First-principles data

r2SCAN on PBEsol geometries predicts that a-Cu65Si35 (liquid-quenched) (remark: a learned potential made the glass) has an electronic density of states at the Fermi energy of 0.26 states/(eV atom).
LDA on PBEsol geometries predicts that randomly distributed Mo_Si substitutional defects in molybdenum silicide Mo3Si (Pm-3n, #223) (Si-site fraction 12%, overall site fraction 3.1/100) has a N(EF) of 0.53 states/(eV atom).
r2SCAN on PBEsol geometries gives randomly distributed Ru_Al substitutional defects in Ru2Al3 intermetallic (I4/mmm, #139) (Al-site fraction 10%, overall site fraction 6.0/100) (remark: run without spin, though such a defect may be magnetic) a N(EF) of 0.47 states/(eV atom).
r2SCAN on rescaled PBEsol geometries predicts that a free-standing [100] nanowire (d = 1.01 nm) of Pt (Fm-3m, #225) (periodic cell containing 21 atoms) has a N(EF) of 1.57 states/(eV atom).
LDA on PBEsol geometries predicts that a-WC (liquid-quenched) (remark: some light atoms bonded to each other; a learned potential made the glass) has an electronic density of states at the Fermi energy of 0.38 states/(eV atom) and an energy above the P-6m2 crystal of 0.656 eV/atom.
DFT (PBEsol) gives randomly distributed C_Si substitutional defects in nickel silicide NiSi2 (Fm-3m, #225) (Si-site fraction 9%, overall site fraction 5.8/100) (remark: many defects may have changed form on relaxing) a N(EF) of 0.28 states/(eV atom).
DFT (r2SCAN) predicts that a free-standing 1.27 nm diameter [110] nanowire of Mo (Im-3m) (36 atoms per repeat) has a N(EF) of 0.936 states/(eV atom).
LDA on PBEsol geometries predicts that vacancies created by randomly removing Ta atoms in tantalum nitride Ta2N (P-3m1, #164) (Ta-site fraction 5%, overall site fraction 3.0/100) has a N(EF) of 0.40 states/(eV atom).
RPBE on rescaled r2SCAN geometries predicts that a freestanding 1.23-nm-thick (100)-oriented thin film of Ag (Fm-3m, #225) (6 ML thick) has a N(EF) of 0.268 states/(eV atom).
r2SCAN on PBEsol geometries predicts that a-ZrAl (liquid-quenched) (remark: a learned potential made the glass) has an electronic density of states at the Fermi energy of 0.70 states/(eV atom) and an energy above the Cmcm crystal of 0.209 eV/atom.
DFT (r2SCAN) gives a freestanding 1.14-nm-thick (110)-oriented thin film of tungsten silicide WSi2 (I4/mmm, #139) (5 ML thick) a N(EF) of 0.376 states/(eV atom).
PBEsol on rescaled r2SCAN geometries gives a free-standing 1.1 nm thick (111) film of Rh (Fm-3m) (5 atomic layers, with 8 Cl atoms/nm² adsorbed in an ordered layer on the top face) a density of states at the Fermi energy per conductor atom of 1.49 states/(eV atom).
PBEsol + non-self-consistent spin-orbit coupling on rescaled r2SCAN geometries predicts that a freestanding 1.11-nm-thick (0001)-oriented thin film of molybdenum phosphide MoP (P-6m2, #187) (ordered array of 5.5 hydrogen adatoms per nm² on the upper face of 7 atomic layers ending in molybdenum on both sides) has a density of states at the Fermi energy per conductor atom of 0.918 states/(eV atom).